DFT results

## HF-mediated Si–O bond scission in the SiO₂ model cluster Si(OH)₂F-OSi(OH)₃ in water, 1 further explicit water, etchant at 1 mol/L, associative path
ωB97M-V/SMD//B3LYP-D4 results
remark: this method missed its lab check
electronic energy of the entrance-channel complex relative to the separated-reactant asymptote: -35.8 kJ mol⁻¹
electronic energy change from the isolated reactants to the first TS (silicon–fluorine bond formation and hydrogen transfer): -13.1 kJ mol⁻¹
electronic energy ΔE of the first intermediate (an adduct) with the separated reactants as zero: -35.7 kJ mol⁻¹
electronic energy of TS2 (H transfer) relative to the separated reactants: -35.8 kJ mol⁻¹
relative electronic energy of the second intermediate (adduct, separated reactants set to zero): -43.5 kJ mol⁻¹
ΔE(TS3) vs. separated reactants (2 H transfers): -4.8 kJ mol⁻¹

## amorphous In-Ga oxide (In:Ga = 3:1), O atom (bonded to 4 In; 3.23 Å from the defect) at an O vacancy with one H 3.2 Å away (charge -1; as H on metal; the missing O was bonded to 4 In; the metals nearest to the vacant site are In at 1.8 Å, In at 1.8 Å, In at 2.4 Å, In at 3.8 Å and In at 3.8 Å)
LAK on r²SCAN geometries results
remark: such values missed their lab check; a learned potential made the glass; metals trap two of the electrons, and in HSE06 such forms are almost never as stable as charge +1; the sign means little, as η is near 1
C_Q (e²qQ/h) of ¹⁷O: -2.11 MHz

## ZrSi₂ (Cmcm, orthorhombic), interstitial B atom (Bᵢ), most stable site, B takes a site of Si and pushes that atom out, B next to 3 Si, host Si displaced off the lattice sites
r²SCAN results
partial charge on boron from Bader analysis: -1.68 e
boron atomic volume V from Bader partitioning: 14.1 Å³

## Re-for-Ti substitution in amorphous Ru₅₀Ti₅₀, mean over sites
r²SCAN results
remark: a learned potential made the glass
atoms-in-molecules (AIM) charge on Re: -0.28 e
volume enclosed by the zero-flux surfaces around Re: 17.4 Å³
magnetic moment on Re: 0 μ_B
distance from Re to its nearest neighbor: 2.51 Å

## amorphous In-Ga-Zn oxide (In:Ga:Zn = 4:1:1), O atom (bonded to 2 In, 1 Ga and 1 Zn; 3.23 Å from the defect) at an O vacancy (charge 0; the missing O was bonded to 2 In and 1 Ga; nearest metals In at 1.3 Å, In at 1.9 Å, Ga at 2.6 Å, Zn at 3.1 Å and In at 3.9 Å)
r²SCAN results
remark: such values missed their lab check; a learned potential made the glass
C_Q (e²qQ/h) of ¹⁷O: 2.70 MHz
quadrupolar asymmetry parameter η_Q: 0.78

## bond scission in adsorbed CH₃CH(CH₃)NCHCH₃ yielding CH₃CH(CH₃)NCCH₃* + H* on the Ni/Si termination of NiSi(010) (Miller indices for b < a < c)
RPBE//rev-vdW-DF2 results
remark: not checked against measurements
reaction energy at infinite separation of the adsorbed species: -0.01 eV

## V_O near the interfaces of a Hf₀.₅Zr₀.₅O₂/SiO₂ bilayer on Si(001), 2.7 Å into the amorphous Hf0.5Zr0.5O2 from interface 2, the first interface of SiO2 with Hf0.5Zr0.5O2, at a site bonded to 1 Hf + 2 Zr, Fermi level at the VBM of Si, against O2 molecules
HSE06 results
remark: one site in one model; includes a wider rearrangement of the stack; not converged with the cell's size; a lower structure may be missing; not checked against measurements
defect formation energy in charge state +2: 4.54 eV

## Si–O cleavage reaction Si(CH₃)(OH)₂–OSi(OH)₃ + HF₂⁻ + NH₄⁺ in water (cluster model of low-κ OSG), 3 further explicit waters, etchant at 1 mol/L, its parts already together, associative path
LC-ωPBE-D3(BJ)/SMD//B3LYP-D4 results
remark: this method missed its lab check; in ωB97M-V/SMD it lies below a neighboring minimum, so is no barrier from that side
ΔG(TS4) vs. separated reactants (Si–O cleavage, 25 °C): 54.1 kJ mol⁻¹

## the gas-phase dissociative ionization e⁻ + Ga(NH2)(NHtBu)2 → Ga(NH2)(NHtBu)⁺ + NHtBu + 2 e⁻
ωB97M-V//ωB97X-D3(BJ) results
remark: not checked against measurements
thermodynamic energy threshold E_thr at 0 K: 9.68 eV

## amorphous phase of Al₃O₃N, reaction Al-O + H2 → Al-H + H-O of one molecule with one Al-O bond, at one 1.78 Å bond picked for a low product, with the attacked Al bonded to 4 O and 1 N, and the leaving O to 3 Al at angles of 131° and 134° to the bond
r²SCAN+rVV10 results
remark: a learned potential made the glass; other bonds change too; the attacked bond doesn't fully break
zero-point energy correction to the reaction energy (relative to the free gas and the empty glass): 0.26 eV

## polar orthorhombic HfO₂ (S.G. 29, Pca21), 3.12% O site vacancies, uncompensated, clamped to the polar phase's (111) plane at +2% biaxial strain, in its own lowest orientation, Hf32O62 cell
r²SCAN results
remark: not checked against measurements
relative energy with respect to the ferroelectric Pca2_1 film: 0.0 meV per formula unit

## SiO₂(101) (α-cristobalite, 4.9 single silanols/nm²), band of the O-H stretch of OH bonded to Hf (one mode per cell) at the reacting site after the step Hf-O-H* + GaMe3 → Hf-O-GaMe2* + CH4 (earlier: HfCl4 binds at O-H and loses Cl as HCl, then H2O replaces the grafted group's Cl with OH, releasing HCl (three times)), 1.6 nm² cell
rev-vdW-DF2 results
remark: the product may have lower forms
d_avg of the bonds involved in the stretching mode: 0.969 Å

## PtAl₂ (Fm3̄m, cubic), fluorite-type structure, under a constant hydrostatic pressure of 8 GPa, in tension along [111], other stresses relaxed, stress and strain counted from the hydrostatic state
r²SCAN results
remark: past the first instability in r2SCAN
dilatation at 22.5% applied strain in tension: 4.1 %
dilatation at 25% applied strain in tension: 5.0 %
dilatation at 27.5% applied strain in tension: 6.1 %
dilatation at 30% applied strain in tension: 7.0 %
dilatation at 32.5% applied strain in tension: 8.0 %
dilatation at 35% applied strain in tension: 8.9 %

## ordered AlSb₀.₇₅As₀.₂₅ (P4̄3m, cubic), H substituting for Sb (HSb), an ordered alloy
r²SCAN+rVV10 with HSE06 band edges results
remark: a charge may not be stable
lowest stable charge state q: -2 e

## zircon (ZrSiO₄), Y-Al pair (YZr–AlSi), charge -1, spin 1/2, about Cs symmetry, nucleus: Si with 4 O at 1.62 to 1.63 Å, 3.41 Å from the atom with the most spin
HSE06 results
remark: the isotropic part lacks core polarization
eigenvalue of A(²⁹Si) closest to zero: 0.12 MHz
intermediate-magnitude principal value of the ²⁹Si hyperfine tensor: 0.98 MHz
silicon-29 hyperfine interaction along the principal axis of strongest coupling: 1.11 MHz

## a shorted capacitor of wurtzite AlN (0001) between Al(111) electrodes, 12 cation planes thick, fcc Al strained to fit the film, abrupt single-domain model
TASK on r²SCAN+rVV10 geometries results
remark: the same calculation in HSE06 missed its lab check; an electrode reconstructed
electron injection barrier at the electrode from which the polarization points away: 2.96 eV
electron barrier Φ_e at the interface with positive bound polarization charge: 3.13 eV
depth of the valence-band maximum below the electrode Fermi level (P away from the interface): 3.05 eV
hole barrier height for polarization directed toward the interface: 2.88 eV

## Ge diffusion along the Σ7 (21-30)[0001] symmetric tilt grain boundary in hcp Ru
RPBE results
remark: the same calculation in r2SCAN missed its lab check; may depend on the cell's width
germanium interstitial or interstitialcy migration barrier in the [45̄10] direction: 3.05 eV

## MoSi₂ (I4/mmm, tetragonal), Rh substituting for Si (RhSi), rich limits set by the pure elements or spontaneous vacancies, ignoring other compounds
optB86b-vdW on r²SCAN geometries results
remark: not checked against measurements; may not be converged with the cell's size
heat of solution of bulk rhodium at the Mo-rich limit: 1.76 eV
heat of solution of bulk rhodium at the Si-rich limit: 2.45 eV

## F at a subsurface interstitial site of the Al/Co-terminated CoAl(110) surface, the most weakly bound atom of an adsorbed layer of 4.4 F atoms/nm² (3 per cell), with the others left on the surface, most stable site 2.15 to 4.3 Å deep
rev-vdW-DF2 results
remark: metastable, as a structure with a displaced host atom lies over 1 eV lower
z(F) − z(top atoms of clean surface): -2.23 Å
closest fluorine–cobalt contact distance: 1.89 Å
closest fluorine–aluminum contact distance: 1.94 Å
nearest-neighbor F–F distance between this atom and the rest of the layer: 4.09 Å
QTAIM charge of F: -0.99 e

## In₂O₃ (amorphous), O atom (bonded to 4 In; 3.78 Å from the defect) at interstitial H (charge -1; as a hydroxyl; nearest metals In at 2.3 Å, In at 2.6 Å, In at 2.7 Å, In at 2.9 Å and In at 3.0 Å)
HSE06 on r²SCAN geometries results
remark: such values missed their lab check; a learned potential made the glass; metals trap two of the electrons, and in HSE06 such forms are almost never as stable as charge +1; includes a lasting rearrangement of the glass
C_Q (e²qQ/h) of ¹⁷O: 4.22 MHz

## amorphous 4:2:3 indium-gallium-zinc oxide, O atom (of a hydroxyl; neighbours In at 2.13 Å (which has 5 O), Zn at 2.16 Å (4 O), In at 2.22 Å (5 O); H at 0.976 Å; 0.98 Å from the defect) at interstitial H (charge +1; as a hydroxyl; nearest metals In at 2.6 Å, In at 2.7 Å, Zn at 2.9 Å, In at 3.2 Å and In at 3.3 Å), 1 eV broadening, energy scale calibrated to ZnO's measured peak
LAK with a full core hole on r²SCAN geometries results
remark: not checked against measurements; a learned potential made the glass
O K-edge XAS peak cross-section (1st of 3 peaks): 1.15 Mb
oxygen K-edge photoabsorption cross section at peak 2 of 3: 1.16 Mb
maximum cross-section of the 3rd of 3 peaks in the O K-edge absorption spectrum: 0.53 Mb

## gas-phase dissociation Ti(NMe2)3(OSiH3) → Ti(NMe2)2(OSiH3) + NMe2
PBE0-D3(BJ)//ωB97X-D3(BJ) results
remark: not checked against measurements
0 K bond dissociation energy: 3.21 eV

## Si-terminated HfSi(210) (lattice constants b < c < a) with adsorbed SiH₃Br
rev-vdW-DF2 results
remark: this method missed its lab check on binding energies; some starts fell apart, so it may be short-lived
Gibbs adsorption energy within the harmonic approximation at 200 °C and 10 Pa: -0.53 eV
Gibbs adsorption energy within the harmonic approximation at 300 °C and 10 Pa: -0.28 eV
Gibbs adsorption energy within the harmonic approximation at 400 °C and 10 Pa: -0.02 eV

## interstitial H in amorphous Al-Sn-Zn oxide (Al:Sn:Zn = 1:2:4), mean over sites, Fermi level at the conduction band minimum, against ½H2
HSE06 results
remark: a learned potential made the glass; not checked against measurements; some of its traps are shallow in r2SCAN, and may ionise in a larger cell
formation energy in charge state -1: 0.00 eV